Q: What does PET-MAD-S 1.6 (machine-learned potential) give for Ga2Ti4CN [P-3m1, No. 164]?
A: The atomic volume is 13 Å^3/atom.

Q: What does DFT-r2SCAN give for MoV4 [R-3m, No. 166] (at 12 gigapascals) (remark: without LO-TO splitting)?
A: The highest-frequency Γ mode without LO–TO splitting is 289 cm^-1.

Task: estimate the DFT-r2SCAN result for BeZn3TeS3 [Cm].
Answer: total (electronic + ionic) dielectric constant 9

Q: What does MACE-MPA-0 (machine-learned potential) give for Al2Ga3La [P-3m1, No. 164]?
A: The C44 is 17.02 GPa, the Poisson's ratio (Voigt–Reuss–Hill average) is 0.373, the longitudinal wave speed cL in a polycrystal is 4.024 km/s, the aggregate shear-wave velocity VS is 1.813 km/s and the θD from the mean sound velocity is 222.9 K.

Task: estimate the MACE-MPA-0 (machine-learned potential) result for Tl2Au2Se3S [Amm2] (-1.2% uniaxial strain along [010]).
Answer: atomic volume 29 Å^3/atom

Task: estimate the PET-OMAD-S (machine-learned potential) result for TaV2C2 [R-3m] (remark: without LO-TO splitting).
Answer: highest-frequency Γ mode without LO–TO splitting 664 cm^-1

Q: What does BEEF-vdW give for Cu3Mo [P4/mmm, No. 123] (using the TaCu3 cell parameters)?
A: The electronic DOS in a window of about ±0.2 eV centered on the Fermi energy is 0.652 states/eV per atom and the average vF is 4.322 10⁵ m/s.

Task: estimate the DFT-r2SCAN result for TaLaBa2O6 [Fm-3m, No. 225].
Answer: theoretical energy gap 4.1 eV

Task: estimate the DFT-r2SCAN result for AuAgLa2O6 [Pm, No. 6].
Answer: total (electronic + ionic) dielectric constant 14

Task: estimate the LDA (VWN) result for HgPtTi [P4/nmm, No. 129] (shear strain of +3.6% between the [100] and [001] directions).
Answer: theoretical energy gap 0.0 eV

Q: What does optB88-vdW give for Ru4PtAl5 [P4/mmm]?
A: The electronic DOS in a window of about ±0.2 eV centered on the Fermi energy is 0.613 states/eV per atom.

Task: estimate the r²SCAN+D3(BJ) result for AlZnAsS [R3m, No. 160] ((10-10) plane strained biaxially by +3%, remaining dimensions unchanged).
Answer: theoretical direct band gap 1.460 eV

Task: estimate the DFT (LDA) result for InSe [Pnnm] (remark: doubtful: the gap is so narrow that the bands may be crossed or inverted).
Answer: theoretical energy gap 0.1 eV
When InSe (hexagonal) is measured, the band gap is 1.32 eV (30 K).

Task: estimate the DFT-r2SCAN result for In4NPAs2 [R3m].
Answer: E_form -0.1 eV per atom

Q: What does DFT (LDA) give for Ga2ZnPdY [I-4m2, No. 119]?
A: The atomic volume is 17 Å^3/atom.

Task: estimate the BEEF-vdW result for Al2CoFe [Fm-3m, No. 225] (at 5 gigapascals) (remark: without LO-TO splitting).
Answer: highest-frequency Γ mode without LO–TO splitting 375 cm^-1